{"compound": "cubic niobium carbide", "system": "+2.25% shear, axes [110] and [001]", "method": "vdW-DF2", "strain energy E_s [meV atom⁻¹]": 2.786, "shearing stress (τ) [GPa]": 3.427}
{"compound": "AlBiGaN", "space_group": "No. 31", "system": "(010) plane strained biaxially by +3.6%, remaining dimensions unchanged", "method": "r2SCAN+D3(BJ)", "average nearest-neighbour interatomic distance [angstrom]": 2.137, "shortest N–neighbor distance in the first coordination shell [angstrom]": 1.878, "largest N–ligand distance in the first coordination shell [angstrom]": 2.027}